Simulation summary

1. SrTl2Po2 (R-3m): r²SCAN+rVV10 volume 37.8 Å3/atom
2. NaLi<sub>2</sub>AgS<sub>2</sub> (Ibam, no. 72): r2SCAN volume 18.9 Å3/atom